Computed values

The nearest metal to an H on metal at an O vacancy holding one H (charge -1; with two electrons trapped on metals) in non-crystalline In-Ga oxide of metal composition In:Ga = 1:1 was studied in HSE06 on r2SCAN geometries (remark: such values missed their lab check, which had only other elements; a learned potential made the glass; most sites may ionize in a larger cell; some sites aren't minima in HSE06; most sites are probably less stable than at charge +1), where its mean magnitude of the ¹¹⁵In quadrupolar coupling constant C_Q over 12 sites where that atom is In equals 286 MHz, its min. absolute ¹¹⁵In QCC (C_Q, 12 In sites) equals 114 MHz, its upper end of the range of ¹¹⁵In C_Q magnitudes at 12 indium sites equals 463 MHz, its spread (1 s.d.) in the absolute value of the nuclear quadrupole coupling constant C_Q of ¹¹⁵In among 12 sites where the atom is indium equals 107 MHz, its average absolute quadrupolar coupling constant C_Q of In-115, 9 sites bonded to 4 O and 1 H equals 312 MHz and its average absolute quadrupolar coupling constant C_Q of In-115, 3 sites bonded to 5 O and 1 H equals 208 MHz.
Within DFT-r2SCAN, a metal with a share of the trapped electrons at interstitial H (charge -1; with two electrons trapped on metals) in non-crystalline In-Zn oxide of metal composition In:Zn = 2:1 (remark: such values missed their lab check, which had only other elements; a learned potential made the glass; most sites may ionize in a larger cell; some sites aren't minima in HSE06; most sites include a lasting rearrangement of the glass; most sites are probably less stable than at charge +1) is found to have a mean magnitude of the ¹¹⁵In quadrupolar coupling constant C_Q over 49 sites where that atom is In of 227 MHz, a min. absolute ¹¹⁵In QCC (C_Q, 49 In sites) of 81 MHz, an upper end of the range of ¹¹⁵In C_Q magnitudes at 49 indium sites of 440 MHz, a spread (1 s.d.) in the absolute value of the nuclear quadrupole coupling constant C_Q of ¹¹⁵In among 49 sites where the atom is indium of 88 MHz, a mean absolute nuclear quadrupole coupling constant C_Q of indium-115 across the 10 sites with 3 bonded oxygen neighbours of 271 MHz and a mean absolute nuclear quadrupole coupling constant C_Q of indium-115 across the 32 sites with 4 bonded oxygen neighbours of 227 MHz.
The metal atom (of those within 4 Å) whose 1s level changes most at an O vacancy (charge +2) in non-crystalline In-Ga oxide of metal composition In:Ga = 3:1 was studied in HSE06 on r2SCAN geometries (remark: such values missed their lab check, which had only other elements; a learned potential made the glass; some sites aren't minima in HSE06; some sites include a lasting rearrangement of the glass), where its mean magnitude of the ¹¹⁵In quadrupolar coupling constant C_Q over 27 sites where that atom is In equals 268 MHz, its min. absolute ¹¹⁵In QCC (C_Q, 27 In sites) equals 97 MHz, its upper end of the range of ¹¹⁵In C_Q magnitudes at 27 indium sites equals 485 MHz, its spread (1 s.d.) in the absolute value of the nuclear quadrupole coupling constant C_Q of ¹¹⁵In among 27 sites where the atom is indium equals 92 MHz, its mean absolute nuclear quadrupole coupling constant C_Q of indium-115 across the 6 sites with 4 bonded oxygen neighbours equals 323 MHz and its mean absolute nuclear quadrupole coupling constant C_Q of indium-115 across the 16 sites with 5 bonded oxygen neighbours equals 271 MHz.
A metal with a share of the trapped electrons at an O vacancy (charge 0) in amorphous InGaZnO4 of low density (5.53 g/cm³) was studied in LAK on r2SCAN geometries (remark: such values missed their lab check, which had only other elements; a learned potential made the glass; some sites may ionize in a larger cell; some sites include a lasting rearrangement of the glass), where its mean magnitude of the ¹¹⁵In quadrupolar coupling constant C_Q over 26 sites where that atom is In equals 272 MHz, its min. absolute ¹¹⁵In QCC (C_Q, 26 In sites) equals 93 MHz, its upper end of the range of ¹¹⁵In C_Q magnitudes at 26 indium sites equals 437 MHz and its spread (1 s.d.) in the absolute value of the nuclear quadrupole coupling constant C_Q of ¹¹⁵In among 26 sites where the atom is indium equals 85 MHz.
The metal atom (of those within 4 Å) whose 1s level changes most at an O vacancy (charge +2) in a-In–Ga–Zn–O with cation ratio In:Ga:Zn = 1:2:1 was studied in DFT-r2SCAN (remark: such values missed their lab check, which had only other elements; a learned potential made the glass; some sites aren't minima in HSE06; some sites include a lasting rearrangement of the glass), where its mean magnitude of the ¹¹⁵In quadrupolar coupling constant C_Q over 6 sites where that atom is In equals 231 MHz, its min. absolute ¹¹⁵In QCC (C_Q, 6 In sites) equals 156 MHz, its upper end of the range of ¹¹⁵In C_Q magnitudes at 6 indium sites equals 314 MHz and its spread (1 s.d.) in the absolute value of the nuclear quadrupole coupling constant C_Q of ¹¹⁵In among 6 sites where the atom is indium equals 65 MHz.
Within LAK on r2SCAN geometries, a metal with a share of the trapped electrons at interstitial H (charge -1; with two electrons trapped on metals) in amorphous In-Ga-Zn oxide (In:Ga:Zn = 1:3:6) (remark: such values missed their lab check, which had only other elements; a learned potential made the glass; some sites may ionize in a larger cell; most sites include a lasting rearrangement of the glass; most sites are probably less stable than at charge +1) is found to have a mean magnitude of the ¹¹⁵In quadrupolar coupling constant C_Q over 17 sites where that atom is In of 304 MHz, a min. absolute ¹¹⁵In QCC (C_Q, 17 In sites) of 78 MHz, an upper end of the range of ¹¹⁵In C_Q magnitudes at 17 indium sites of 441 MHz, a spread (1 s.d.) in the absolute value of the nuclear quadrupole coupling constant C_Q of ¹¹⁵In among 17 sites where the atom is indium of 97 MHz, a mean absolute nuclear quadrupole coupling constant C_Q of indium-115 across the 6 sites with 3 bonded oxygen neighbours of 357 MHz and a mean absolute nuclear quadrupole coupling constant C_Q of indium-115 across the 10 sites with 4 bonded oxygen neighbours of 295 MHz.